DFT results

compound & symmetry & method & remark & magnetic moment [μ_B/atom] \\
\hline
LaMoO$_{3}$ & Pnma & r2SCAN & - & 0.0 \\
Ca$_{24}$RhRu$_{5}$O$_{36}$ & P$\bar{3}$ & r2SCAN & the magnetic order is undecided & 0.0 \\
RhGe & Pnma & LDA & - & 0.0 \\
CuGa$_{2}$AsTe$_{2}$ & I$\bar{4}$m2 & r2SCAN & - & 0.0 \\
SrZrSi2O7 & P21/c & r2SCAN & - & 0.0 \\
Ta$_{24}$W$_{7}$Mn & Fmmm & r2SCAN & - & 0.0 \\
LaNiSb & P6$_{3}$/mmc & r2SCAN & - & 0.0 \\
Ga2Se3 & R-3m & r2SCAN+D4 & - & 0.0 \\
Zr$_{3}$AlO & Cmcm & r2SCAN+rVV10 & - & 0.0 \\
Hf$_{2}$TiN & Immm & r2SCAN+rVV10 & - & 0.0 \\
Sc8V7WO32 & P1 & r2SCAN & the magnetic order is undecided & 0.0 \\
Y2ScS3 & P-3m1 & r2SCAN & - & 0.0 \\
K$_{4}$SrI$_{6}$ & R$\bar{3}$c & r2SCAN+rVV10 & - & 0.0 \\
La$_{6}$TaO$_{12}$ & P$\bar{1}$ & PBE0 & the magnetic order is undecided & 0.1 \\
Hf36SnSi17C18 & P-6m2 & PBEsol & - & 0.0 \\
SrCa3Sn4O12 & Pm & r2SCAN+rVV10 & - & 0.0 \\